DFT results

| Formula | Symmetry | Method | Modulus of rigidity [GPa] | Young's modulus [GPa] |
|---|---|---|---|---|
| Ni2Pd4Cu3In3 intermetallic | P-1, no. 2 | DFT (r2SCAN) | 61 | 162 |
| GaZrF7 | Pnma | DFT (r2SCAN) | 59 | 143 |
| uranium oxytelluride (UOTe) | P4/nmm, no. 129 | DFT (r2SCAN) | 44 | 106 |
| barium nickel boride (BaNi2B2) | I4/mmm, no. 139 | DFT-PBEsol | 39 | 101 |
| WAs2Te2 | P3m1 | r2SCAN+rVV10 | 21 | 53 |
| KNiIn4 intermetallic | Cmcm, no. 63 | DFT (r2SCAN) | 25 | 62 |
| hafnium germanate (HfGeO4) | P2_1/c, no. 14 | DFT (r2SCAN) | 58 | 155 |
| silver nickelate (AgNiO2) | C2/m, no. 12 | DFT (r2SCAN) | 41 | 114 |
| silver uranium vanadium oxide (AgUVO6) | P2_1/c, no. 14 | r2SCAN+rVV10 | 26 | 68 |
| KGaTe2 | I4/mcm | DFT (r2SCAN) | 13 | 33 |
| pyrochlore La2Ti2O7 | Fd-3m | DFT (r2SCAN) | 94 | 243 |
| rubidium vanadium selenide (Rb3VSe4) | Pnma, no. 62 | r2SCAN+rVV10 | 8 | 22 |